Computed values

With r2SCAN-L, we obtain for Hf12Ir3Pt (Fm-3, No. 202) (remark: doubtful: it includes the strain energy of another functional's geometry) a Hf3Pt–Hf3Ir mixing energy (Pm-3n endmembers as reference) of 0.205 meV/atom.

Calculations on Hf6IrPt (Pm-3, No. 200) with r2SCAN-L (remark: doubtful: it includes the strain energy of another functional's geometry) yield a Hf3Pt–Hf3Ir mixing energy (Pm-3n endmembers as reference) of 3.092 meV/atom.